Calculated properties

melt-quenched amorphous InGaZnO4 (quench rate 270 K/ps), In atom (with a share of the trapped electrons; neighbours O at 2.15, 2.16, 2.27, 2.34 and 2.37 Å; nearest metal Ga at 2.60 Å; 2.34 Å from the defect) at an O vacancy holding one H (charge -1; as H on metal; the missing O was bonded to 1 In, 1 Ga and 2 Zn; nearest metals Ga at 1.9 Å, Zn at 2.1 Å, In at 2.3 Å, Ga at 2.4 Å and Zn at 2.5 Å) by r2SCAN ΔSCF (remark: not checked against measurements; a learned potential made the glass; metals trap two of the electrons, and in HSE06 such forms are almost never as stable as charge +1; without the cell's charged background, about 0.2 eV higher per unit of positive charge) → In 3d XPS binding energy shift vs. the mean over In atoms in the defect-free film -0.72 eV
reaction RuCp2* → Ru(cyclo[CCHCHCHCH])(Cp)* + H* on Al-terminated RuAl(100) precovered with 22.3 Ru per nm², cell cross-section 1.61 nm^2 by r2SCAN+rVV10//rev-vdW-DF2 (remark: the same calculation in rev-vdW-DF2 missed its lab check on clean surfaces' barriers; may include the slab's own magnetism; it may split as it lands; the barrier may be far too high, as the path may not begin at the reactant's lowest pose; the program warned about an electronic state; the search may have missed a lower arrangement of the layer) → barrier height from the adsorbed reactant to the transition state 1.43 eV